Calculated properties

TiSTe (space group P2/m, No. 10) / DFT-LDA / density of states within about 0.4 eV of the Fermi energy 0.457 states/eV per atom
BaAl₄O₇ (space group C2/c, No. 15), Zn replacing Al (Zn_Al) (site 2 of 2), 1/8 substitution / r2SCAN meta-GGA / substitutional energy 6.62 eV